Simulation summary

CaCrN₄Zr₂ (Cmcm, No. 63) was studied in r2SCAN meta-GGA, where its volume equals 12.6 Å³/atom.
Ce₂La₂O₅Se₂ (I4/mmm, No. 139) was studied in r2SCAN meta-GGA, where its volume equals 20.9 Å³/atom.